HSE06 run on gallium mononitride (GaN), Pt at the Ga position, charge +2, spin 1/2, about Cs symmetry, nucleus: N with 4 Ga at 1.92 to 1.96 Å, 4.91 Å from the atom with the most spin, mean of 2 alike finished: isotropic ¹⁴N hfcc = 3.48 MHz, axial part b of the ¹⁴N hyperfine interaction (A∥ = a_iso + 2b) = 1.33 MHz, CQ(¹⁴N) = 0.18 MHz, asymmetry parameter η = 0.28, atomic spin population (Voronoi partitioning) = 0.024 electrons, net s-electron spin within the atom's projector augmented-wave sphere = 0.002 electrons
r²SCAN+rVV10 run on OH-terminated α-cristobalite SiO2(101) with 4.9 single Si-OH groups per nm², band of the Hf-Cl stretch of Cl bonded to Hf (mixed with the Hf-O stretch of OH bonded to Hf and Si; the lower in wavenumber of 2 such; one mode per cell) at the reacting site after the step O-HfCl3* + MeOH → O-HfCl2(OMe)* + HCl (earlier: HfCl4 binds at O-H and loses Cl as HCl), lateral cell size 1.6 nm² (remark: not checked against measurements; the product may have lower forms; less sure, as it couples to atoms that were held) finished: IR band intensity per simulation cell (electric field along the surface normal) = 6.0 km/mol
r²SCAN with semicore states run on amorphous In-Zn oxide (In:Zn = 5:1), In atom (bonded to 6 O at 2.12 to 2.28 Å), defect-free, quenched sample 5 (remark: such values missed their lab check, which had only other elements; a learned potential made the glass) finished: ¹¹⁵In quadrupole coupling C_Q (eQV_zz/h) = 178 MHz
LAK on r²SCAN geometries run on a-InGaZnO (In:Ga:Zn = 5:1:6), Zn atom (bonded to 4 O; 3.75 Å from the defect) at an O vacancy with one H 3.2 Å away (charge -1; as H on metal; the missing O was bonded to 1 In, 1 Ga and 1 Zn; the metals nearest to the vacant site are In at 1.7 Å, In at 2.0 Å, In at 2.3 Å, Zn at 2.3 Å and Zn at 3.7 Å) (remark: such values missed their lab check; a learned potential made the glass; the structure isn't a minimum in HSE06; metals trap two of the electrons, and in HSE06 such forms are almost never as stable as charge +1) finished: ⁶⁷Zn quadrupolar coupling constant C_Q = -15.0 MHz
TASK run on N substituting for O, with H added, near the a-SiO2/a-InGaZnO4 interface, 6.5 Å into the a-InGaZnO4 from interface 1 (remark: one site in one model; one charge is only metastable; the glass itself may hold the carrier; the passivant doesn't stay bonded at the defect; includes a wider rearrangement of the stack; an unsure charge correction; the same calculation in HSE06 missed its lab check) finished: Et − Ev (+5/+4), a-InGaZnO4 = 2.56 eV
r2SCAN run on amorphous In-Ga-Zn oxide (In:Ga:Zn = 1:3:2), O atom (bonded to 1 In, 1 Ga and 1 Zn; 3.79 Å from the defect) at an O vacancy with one H 2.5 Å away (charge -1; as H on metal; the missing O was bonded to 2 In, 1 Ga and 1 Zn; the metals nearest to the vacant site are In at 1.8 Å, In at 1.9 Å, Ga at 2.3 Å, Zn at 2.5 Å and Zn at 3.7 Å) (remark: such values missed their lab check; a learned potential made the glass; metals trap two of the electrons, and in HSE06 such forms are almost never as stable as charge +1) finished: ¹⁷O quadrupolar coupling constant C_Q = 3.97 MHz, electric field gradient asymmetry parameter = 0.33
r²SCAN+rVV10 run on fluorinated bixbyite In2O3(111) with 3.4 F/nm², ligand transfer F* + Si(CH3)3(NMe2) → NMe2* + SiF(CH3)3, which hands NMe2 to a top In atom (originally bonded to 3 O and 3 F), lateral cell area of 1.78 nm² (remark: the reagent may bind far more strongly at the surface's O) finished: zero-point correction to the activation barrier from the adsorbed state = -0.01 eV, zero-point energy change upon adsorption prior to reaction = 0 eV
optB86b-vdW on r²SCAN geometries run on ZrB2 in P6/mmm, Sb on B's site (remark: not checked against measurements; may not be converged with the cell's size) finished: heat of solution of antimony (references: bulk Sb and bulk B) = 7.44 eV